crystal & case & method & remark & smallest Al-Co spacing around the Al solute [Å] & smallest Al-Si spacing around the Al solute [Å] & net atomic charge of the Al solute (Bader) [e] & atomic volume of the Al solute (Voronoi) [Å3] \\
\hline
Al substituting for Si at the coincidence interface of Si-terminated CoSi$_2$(111) with two sheets of graphene & lowest-energy site, 1 solute per 1.10 nm² of interface area, 3:7 surface unit-cell matching, 10.9° relative rotation, graphene strains 0.1% and 0.1% & r²SCAN+rVV10 & an idealized interface, with no sites tried inside the graphene & 2.37 & 2.63 & 2.22 & 13.8 \\